Simulation summary

[r2SCAN meta-GGA] GaFeCr2N [P4/mmm], neutral Fe_Ga center, supercell of 30 atoms (remark: doubtful: the cell may not be fully relaxed): average outward displacement of the defect's nearest neighbors = -0.033 Å, displacement d_max of the most displaced host atom = 0.362 Å
[mBEEF] CoNb (010) [Pnma], 4.0 Å thick film: computed bandgap energy = 0.0 eV
[r2SCAN+rVV10+SOC] PtSn2Se6 [P-31m], two-dimensional structure, 2-layer slab: ionization energy = 6.2 eV
[DFT (PBEsol)] Al2InP2As [Cm]: cell volume per atom = 23 Å³/atom
[DFT (PBEsol)] Cs2PoAt6 [Fm-3m]: conduction-band effective mass = 0.15 m_0
[HSE06 hybrid DFT] Ba5As2 (001) [C2/c], 8.6 Å thick film: electronic DOS in a window of about ±0.2 eV centered on the Fermi energy = 0.618 states/eV per atom
[r2SCAN meta-GGA] Hg6CdTe7 [R3m], neutral Hg_i center, pure-element reservoirs, 42-atom supercell (remark: doubtful: it includes the strain energy of another functional's geometry): defect formation energy = 1.7 eV
[MACE-MPA-0 (machine-learned potential)] CuGd2O4 (100) [I4/mmm], 5.8 Å thick film: specific surface energy = 1.2 J/m^2
[HISS+SOC] ZnCd2S2Te (010) [Cm], 8.3 Å thick film: ionization energy = 6.5 eV
[r2SCAN meta-GGA] PtCo2Ir [P4/nmm], Ag_Pt center, 1 in every 8 substituted: lattice parameter a = 3.764 Å, cell length c = 7.419 Å, mean distance between the dopant and its 12 nearest neighbours = 2.742 Å, volumetric strain based on volume per atom = 0.589 %
[BEEF-vdW] CdMn2Br6 [P-31m], sheet, 2 layers: ionization energy = 6.5 eV
[GW (G0W0@r2SCAN)] Al2MgO4 spinel, Ti_Mg center, 1 in every 8 substituted: computed largest energy gap near the Fermi level = 5.300 eV, computed gap between the highest occupied and lowest unoccupied levels = 2.676 eV
[optB88-vdW] Cu3AsS4 [Pmn21], Ni_Cu center (site 1 of 2), 1 in every 12 substituted (remark: doubtful: it includes the strain energy of another functional's geometry): energy of substitution = -0.1 eV
[r2SCAN-L] SnAsTe3 [P21/m] (remark: doubtful: it includes the strain energy of another functional's geometry): formation enthalpy = -0.1 eV atom⁻¹
[r2SCAN meta-GGA] vacancy-ordered double perovskite Cs2TeBr6 [Fm-3m], (111) surface, 6.3 Å film: specific surface energy = 0.1 J/m^2
[HSE06 hybrid DFT] AgSbGa2S5, Sn substituting for Sb in a sheet, 1 in 4 (remark: doubtful): total magnetic moment per cell = 0.006 μ_B, maximum local spin moment = 0.001 μ_B
[HSE06+D3(BJ)] Ga21In3Te10Br2S12 [P3], dopants on mutually distant sites: computed gap between the highest occupied and lowest unoccupied levels = 0.000 eV
[r2SCAN meta-GGA] Cu3Ag4Pt [Pmmm]: formation enthalpy = 0.1 eV atom⁻¹
[DFT (PBEsol)] Ag10LaSr [Pmmm], Zn_Ag center (site 2 of 5), 1 in every 20 substituted: energy of substitution = -0.1 eV
[r2SCAN meta-GGA] BiAsSe3, neutral V_Se center (next to 3 Bi) in a sheet, supercell of 45 atoms: computed largest energy gap near the Fermi level = 0.692 eV, computed gap between the highest occupied and lowest unoccupied levels = 0.692 eV
[DFT (PBEsol)] In2CdCu2Se5 (010) [Cm], 4.1 Å thick film: ionization energy = 4.8 eV
[r2SCAN+rVV10] InNiNb4C2 [P-6m2]: computed bandgap energy = 0.0 eV
[r2SCAN+rVV10] Cr2RhN [P-6m2], neutral Cr-on-Rh antisite, 36-atom cell: electronic DOS in a window of about ±0.4 eV centered on the Fermi energy = 0.835 states/eV per atom
[HSE06+D3(BJ)] SnHfS2Te2 [P2/m], two-dimensional structure, 2-layer slab: electronic DOS in a window of about ±0.2 eV centered on the Fermi energy = 0.102 states/eV per atom